{"formula": "the gas-phase ion-pair formation e⁻ + HfO(OH)2 → HfO(OH)⁺ + OH⁻ + e⁻", "xc": "PBE0-D3(BJ)//ωB97X-D3(BJ)", "remark": "not checked against measurements", "thermochemical threshold energy at 0 K [eV]": 10.70}
{"formula": "α-cristobalite SiO2(101) with 4.9 single silanols per nm²", "case": "band of the O-H stretch of hydrogen-bonded OH bonded to Si (the lower in wavenumber of 2 such; one mode per cell) at the reacting site after the step O-H* + HfCp(NMe2)3 → O-Hf(C5H5)(NMe2)2* + HNMe2, 1.6 nm² cell", "xc": "PBEsol", "remark": "not checked against measurements; the product may have lower forms", "infrared intensity (per cell, field normal to the surface) [km/mol]": 850}
{"formula": "diplatinum silicide", "sg": "#139", "case": "stretched along [110], otherwise unconstrained", "xc": "RPBE", "remark": "not checked against measurements", "engineering tensile strain at the peak stress [%]": 2.1}
{"formula": "O2 dissociation (O2* → 2 O*) on Ru(10-15) with 5.9 preadsorbed C2H5 per nm²", "case": "slab cell with a surface area of 1.35 nm²", "xc": "harmonic transition-state theory on r2SCAN+rVV10//rev-vdW-DF2", "remark": "the same calculation in rev-vdW-DF2 missed its lab check on clean surfaces' barriers; the layer has a lower arrangement that the search missed; the layer rearranges into a higher form than its reference, and a lower one may exist; the search may have missed a lower arrangement of the layer; any barrier to entering the layer is left out", "log10 of the reaction probability per collision from the gas (300 °C, if the layer doesn't block it)": 0.0}